formula, symmetry, case, functional, result
HgO, "R3m, #160", on the lattice of CdO, r²SCAN, "near-Fermi-level density of states (DOS, window half-width ≈ 0.2 eV) 0.084 states/eV per atom"
C15 TaCo2, -, -, r²SCAN, "near-Fermi-level density of states (DOS, window half-width ≈ 0.2 eV) 0.778 states/eV per atom; spin polarisation near the Fermi level 24.42 %; Voigt–Reuss–Hill shear modulus 104.0 GPa; Young's modulus E in the Hill approximation 271.3 GPa; elastic stiffness coefficient c11 334.8 GPa; elastic stiffness coefficient c12 178.8 GPa"
Pt4GeTe5, "R-3m, #166", -, v2-sregTM, "near-Fermi-level density of states (DOS, window half-width ≈ 0.2 eV) 0.477 states/eV per atom"
β-ZrSi, -, -, LDA, "near-Fermi-level density of states (DOS, window half-width ≈ 0.2 eV) 0.280 states/eV per atom; ⟨vF⟩ 4.775 10⁵ m/s"
CaNiO2, "P4/mmm, #123", -, LDA, "near-Fermi-level density of states (DOS, window half-width ≈ 0.2 eV) 0.643 states/eV per atom; ⟨vF⟩ 2.483 10⁵ m/s; spin polarisation near the Fermi level -51.24 %; maximum spin magnetic moment on a single atom 0.385 μB"
Hf2NbSe2Te4, "P3m1, #156", +3% biaxial strain in the (0001) plane, LDA, "near-Fermi-level density of states (DOS, window half-width ≈ 0.2 eV) 0.414 states/eV per atom"
Re3Ru, "Imm2, #44", -2.4% uniaxial strain along [001], r²SCAN, "near-Fermi-level density of states (DOS, window half-width ≈ 0.2 eV) 0.700 states/eV per atom; ⟨vF⟩ 5.125 10⁵ m/s; E_strained − E_unstrained 13.98 meV atom⁻¹; axial stress under uniaxial loading (tensile positive) -12.97 GPa"
Lu2TeS, "P6_3/mmc, #194", -, LDA, "near-Fermi-level density of states (DOS, window half-width ≈ 0.2 eV) 0.222 states/eV per atom; E − E(R-3m) -57.79 meV atom⁻¹"
Pd3Ag2Pb, Cmmm, -, optB88-vdW, "near-Fermi-level density of states (DOS, window half-width ≈ 0.2 eV) 0.282 states/eV per atom"
Cu7Pb, "Fm-3m, #225", -, r2SCAN+SOC, "near-Fermi-level density of states (DOS, window half-width ≈ 0.2 eV) 0.280 states/eV per atom"
NbTaGe, "I4/mmm, #139", -, HSE12s, "near-Fermi-level density of states (DOS, window half-width ≈ 0.2 eV) 0.441 states/eV per atom; Voigt–Reuss–Hill shear modulus 63.80 GPa; Young's modulus E in the Hill approximation 172.4 GPa; elastic stiffness coefficient c11 226.3 GPa; elastic stiffness coefficient c12 193.5 GPa; elastic stiffness coefficient c13 129.5 GPa"
TaWS4, "P-6m2, #187", -, LDA, "near-Fermi-level density of states (DOS, window half-width ≈ 0.2 eV) 0.407 states/eV per atom"